Task: estimate the B3LYP-D4/C-PCM result for the aqueous oxidation of the Si-Si bond of SiF3-Si(SiH3)2GeH3 (a cluster model of SiGe) by H2O2 (3 further explicit waters, etchant at 1 mol/L, multistep oxidation) (remark: this method missed its lab check).
Answer: Gibbs free energy increase at 25 °C between the two points that define the ωB97M-V barrier 47.5 kJ mol⁻¹

Q: What does PBEsol on HSE06 geometries give for Sr on Hf's site next to Sr on Hf's site in HfO2 (space group Pca21) (charge -1, spin 1/2, about C1 symmetry, nucleus: Hf with 7 O at 2.04 to 2.22 Å, 2.1 Å from the atom with the most spin) (remark: the electron may be partly the host's own; the isotropic part lacks core polarization)?
A: The A_iso(¹⁷⁷Hf) is -17.5 MHz and the ¹⁷⁷Hf anisotropic hyperfine parameter b (A∥ = a + 2b) is 1.20 MHz.

Q: What does RPBE//rev-vdW-DF2 give for CH3CH2I adsorbed on the Ru(0001) surface precovered with 2.9 × 10^14 CH2CHCH2/cm² (simulation cell of 1.02 nm² in the surface plane) (remark: the same calculation in rev-vdW-DF2 missed its lab check on clean surfaces)?
A: The ΔE_ads (negative for stable adsorption) is 0.11 eV and the adsorption energy relative to that on the clean surface (positive = destabilized) is 0.56 eV.

Task: estimate the r²SCAN+rVV10 result for the band of the Hf-O stretch of OH bonded to Ga and Hf (one mode per cell) at the reacting site after the step O-HfCl3* + H2O → O-HfCl2(OH)* + HCl (earlier: HfCl4 binds at O-H and loses Cl as HCl) on a-InGaZnO4 with 6.9 surface OH sites per nm² (lateral cell size 1.2 nm²) (remark: one small patch, and a learned potential made the glass; other bonds also changed, which the equation doesn't show; the product may have lower forms).
Answer: avg. bond length (stretching bonds) 2.118 Å, Cartesian force constant of the bonded pair projected onto the bond axis 7.0 eV/Å² and relative contribution of the named vibration to the band 49 %

Q: What does r²SCAN+rVV10 give for the reaction O-H* + Sn(tBu)(NMe2)3 → O-Sn(tBu)(NMe2)2* + HNMe2 (first ligand exchange) on hydroxylated α-Al2O3(0001), with 15.3 bridging OH per nm² (1.37 nm² cell) (remark: not checked against measurements; other bonds change too)?
A: The energy of the separated products relative to the separated reactants is -1.17 eV.

Q: What does transition-state theory on HSE06-D3(BJ) on r²SCAN+rVV10 geometries give for one F atom on a free-standing h-BN sheet, one layer thick, with a Stone–Wales bond-rotation defect (the relaxed defect's faces differ, one named the top side) (remark: not checked against measurements; bonds of the sheet break open; the atom heals the defect; rough, by a factor of ten or more; no tunnelling)?
A: The log10(k / s⁻¹) for passage through the sheet from the landing site on approach from above, 25 °C is -47.5 and the log10(k / s⁻¹) for passage through the sheet from the landing site on approach from above, 400 °C is -14.1.

Task: estimate the ωB97M-V/C-PCM//B3LYP-D4 result for H3PO4(aq) cleavage of Si-O in Si(C6H5)(OH)2-OSiH3, a model cluster for a low-k film or a monolayer of silane (3 extra explicit H2O, [etchant] = 1 M, associative pathway) (remark: this method missed its lab check; in ωB97M-V/SMD it lies below a neighboring minimum, so is no barrier from that side).
Answer: G(TS1) − G(separated reactants) for Si–O formation at 25 °C 45.1 kJ mol⁻¹

Q: What does r²SCAN on HSE06 geometries give for Ti on Zr's site next to a vacancy of O in monoclinic ZrO2 (space group P21/c) (charge -1, spin 1/2, on the O site with 3 Zr at a mean 2.09 Å, about C1 symmetry, nucleus: Zr with 6 O at 2.04 to 2.29 Å, 3.36 Å from the atom with the most spin) (remark: not checked against measurements; the sign means little, as η is near 1)?
A: The CQ(⁹¹Zr) is 32.3 MHz.